Task: estimate the r²SCAN ΔSCF result for an In atom (with a share of the trapped electrons; neighbours O at 2.01, 2.17 and 2.22 Å; nearest metal In at 2.81 Å; 2.04 Å from the defect) at an O vacancy (charge 0; the missing O was bonded to 3 In and 1 Zn; nearest metals In at 1.5 Å, In at 2.0 Å, In at 2.4 Å, Zn at 2.5 Å and Zn at 3.1 Å) in glassy InGaZnO$_{4}$ (remark: not checked against measurements; a learned potential made the glass).
Answer: core-electron binding energy shift ΔCEBE of In 3d from the In mean in the defect-free film -0.47 eV